First-principles data

Boltzmann equation in r2SCAN+rVV10 predicts that In₂Cu₂Te₃S (C2, monoclinic) has a coherence fraction κ_C/(κ_P + κ_C) at 300 K from r2SCAN BTE calculations of 1.27 %, a κ_L anisotropy (max/min) at 300 K from the r²SCAN phonon BTE of 1.08, a smallest principal value of the lattice thermal conductivity tensor at 300 K from the Boltzmann transport equation with r²SCAN of 5.40 W/(m K), an average frequency-normalised phonon broadening at 300 K from r2SCAN including dispersion interactions of 1.6 % and an average lattice thermal conductivity at 300 K from the Boltzmann transport equation with r2SCAN of 5.61 W/(m K).